Simulation summary

[r2SCAN+U] barium strontium molybdenum oxide (Ba₄SrMo₃O₁₂) (space group Immm, No. 71): formation energy = -2.69 eV/atom
[r2SCAN+rVV10] potassium bismuth cadmium bromide (KBiCdBr₆) (space group P-31c, No. 163): volume = 34.9 Å³/atom
[r2SCAN+U+rVV10 shifted to the HSE06 gap] ordered CrBr₀.₅Cl₁.₅ (space group Pm, No. 6): refractive index at 589 nm (at 20° from a) = 1.81, refractive index at 589 nm (at 11° from c) = 1.90, refractive index at 589 nm (along b) = 1.96
[r2SCAN] barium tungsten oxide (Ba₃W₂O₉) (space group R-3m, No. 166): distance to the next valence band = 0.00 eV
[r2SCAN+U] francium manganese aluminum fluoride (FrMnAlF₆) (space group Imma, No. 74): electron mass (along a) = 0.45 m_e, electron mass (along c) = 0.46 m_e, electron mass (along b) = 0.46 m_e
[r2SCAN+rVV10] As₃Ba₆O₂ (space group I4/mmm, No. 139): mean Bader charge (Ba) = 1.35 e, mean Bader charge (As) = -1.73 e, mean Bader charge (O) = -1.46 e
[r2SCAN] Zr2AlSn (space group P21/m): mean Bader charge (Zr) = 1.19 e, mean Bader charge (Al) = -0.52 e, mean Bader charge (Sn) = -1.86 e
[r2SCAN] Sc-Ti-Pt-In compound ScTi₂Pt₂In₃ (space group Amm2, No. 38): states at the Fermi level = 0.47 per eV per atom
[r2SCAN] cadmium orthoborate (Cd₃(BO₃)₂) (space group Pnnm, No. 58): shear modulus = 41.9 GPa, Young's modulus = 113 GPa, Poisson ratio = 0.35, density = 5.83 g/cm³, hydrostatic bulk modulus = 127 GPa, universal anisotropy index = 0.46
[r2SCAN] Sc-Nb-Sn compound ScNb₆Sn₅ (space group R-3m, No. 166): resistivity times mean free path along worst axis = 94.3 ×10⁻¹⁶ Ω m²
[r2SCAN+U shifted to the HSE06 gap] magnesium vanadium fluoride (MgVF₄) (space group Cmmm, No. 65): refractive index at 589 nm (along a) = 1.46, refractive index at 589 nm (along b) = 1.47, refractive index at 589 nm (along c) = 1.50
[r2SCAN] barium copper gallium germanide (Ba₂CuGa₄Ge₃) (space group P-4m2, No. 115): absorption of a small sphere in water (400 to 700 nm) = 13 μm²/μm³, absorption of a small sphere in water (700 to 1350 nm) = 4.7 μm²/μm³